DFT results

compound  space group  case  functional  remark  result
scheelite-type BaWO4  I41/a  electrons  r2SCAN + spin-orbit coupling  -  Seebeck coefficient at 600 K (doping 1e+18 per cm³) -796 μV/K; Seebeck coefficient at 600 K (doping 1e+19 per cm³) -598 μV/K; Seebeck coefficient at 600 K (doping 1e+20 per cm³) -400 μV/K; Seebeck coefficient at 600 K (doping 1e+21 per cm³) -207 μV/K
SrAl2Ge2O8  P-3  electrons  r2SCAN + spin-orbit coupling  -  Seebeck coefficient at 600 K (doping 1e+18 per cm³) -480 μV/K; Seebeck coefficient at 600 K (doping 1e+19 per cm³) -285 μV/K; Seebeck coefficient at 600 K (doping 1e+20 per cm³) -114 μV/K
mercuric sulfide (HgS)  #176  mobile holes (h⁺)  HSE06 + spin-orbit coupling  -  Seebeck coefficient at 600 K (doping 1e+18 per cm³) 509 μV/K; Seebeck coefficient at 600 K (doping 1e+19 per cm³) 315 μV/K; Seebeck coefficient at 600 K (doping 1e+20 per cm³) 140 μV/K; Seebeck coefficient at 600 K (doping 1e+21 per cm³) 28 μV/K
SrCaMo2O8  I-4m2  holes  r2SCAN + spin-orbit coupling  The holes are so heavy that they may hop rather than move in bands, which the calculation assumes  Seebeck coefficient at 600 K (doping 1e+18 per cm³) 882 μV/K; Seebeck coefficient at 600 K (doping 1e+19 per cm³) 684 μV/K; Seebeck coefficient at 600 K (doping 1e+20 per cm³) 485 μV/K; Seebeck coefficient at 600 K (doping 1e+21 per cm³) 288 μV/K